Computed values

ωB97X-D3(BJ) gives the gas-phase protolysis Ir(MeCp)(chd) + CH3OH → Ir(CH3O)(chd) + MeCpH (MeCpH: 1-methylcyclopentadiene, chd: 1,3-cyclohexadiene) an Ir-O distance (new bond, first product) of 1.88 angstrom, a Mayer bond order of the first product's new iridium–oxygen bond of 0.93, a Hirshfeld charge of Ir in the first product of 0.20 e, a newly formed H–C bond distance in product 2 of 1.11 angstrom and a second-product Mayer bond order for the newly created H–C bond of 0.92. r2SCAN-D4//ωB97X-D3(BJ) gives the reaction SiHBrI(g) + e⁻ → SiHBr⁺(g) + I⁻(g) + e⁻ (remark: not checked against measurements) a thermochemical onset at 0 K of 7.99 eV.